Calculations on a parallel bilayer of CdI2-type PbBr2 in AbC CaB stacking (sites lettered from the bottom, anions in capitals) with r2SCAN+rVV10 (remark: not checked against measurements) yield a bilayer energy minus that of the AbC AbC stacking sequence of 74.34 meV per unit cell and a d_int (distance between the layers' facing atomic planes) of 3.854 angstrom.

Calculations on PtS2 under PtSSe (S-Pt-Se from the bottom), AbC CaB-stacked bilayer (site order bottom to top, uppercase = anion, coherently strained layers) with r2SCAN+rVV10 (remark: not checked against measurements) yield a bilayer energy minus that of the AbC AbC stacking sequence of 114.38 meV per unit cell, a d_int (distance between the layers' facing atomic planes) of 3.698 angstrom and an electrostatic potential of the top vacuum region relative to the bottom one of 719.1 mV.

With rev-vdW-DF2, we obtain for ZrSe2 under SnSSe (S-Sn-Se from the bottom), AbC CaB-stacked bilayer (site order bottom to top, uppercase = anion, coherently strained layers) (remark: not checked against measurements; rough, as the gap is nearly or fully closed; sensitive to the choice of valence shells) a bilayer energy minus that of the AbC AbC stacking sequence of 98.08 meV per unit cell and a d_int (distance between the layers' facing atomic planes) of 3.611 angstrom.